compound; space group; system; functional; remark; result
NiSi; Pnma, orthorhombic; Sb_Ni defect; DFT-PBEsol; not checked against measurements; "formation energy relative to the most stable Sb site in the extreme Ni-rich limit, where a native defect has zero formation energy 4.67 eV; formation energy relative to the most stable Sb site in the extreme Si-rich limit, where a native defect has zero formation energy 0.54 eV; relative formation energy of Sb (most stable site = 0) at chemical potentials midway between the two limits 2.61 eV"
CuAl2; I4/mcm; Sb on Al's site; RPBE; not checked against measurements; "formation energy relative to the most stable Sb site in the extreme Cu-rich limit, where a native defect has zero formation energy 0.00 eV; formation energy relative to the most stable Sb site in the extreme Al-rich limit, where a native defect has zero formation energy 0.00 eV; relative formation energy of Sb (most stable site = 0) at chemical potentials midway between the two limits 0.00 eV"